Simulation summary

| Compound | System | Theory | Remark | ¹⁷O a_iso [MHz] | Principal ¹⁷O HFCC (smallest in magnitude) [MHz] | ¹⁷O hyperfine tensor eigenvalue of second-largest magnitude [MHz] | Largest-magnitude principal value of the ¹⁷O hyperfine tensor [MHz] |
|---|---|---|---|---|---|---|---|
| InGaZnO4 in the amorphous state | O atom (neighbours Zn at 1.89 Å (which has 3 O), In at 2.04 Å (6 O), In at 2.13 Å (5 O); 3.41 Å from the defect) at an O vacancy holding one H (charge 0; as H on metal; the missing O was bonded to 1 In, 1 Ga and 1 Zn; nearest metals In at 1.9 Å, Zn at 2.0 Å, Ga at 2.3 Å, In at 2.8 Å and In at 3.5 Å) | LAK on r2SCAN geometries | not checked against measurements; a learned potential made the glass; it may ionize in a larger cell; this form is never the stable one in HSE06 | -62.2 | -54.2 | -54.5 | -78.0 |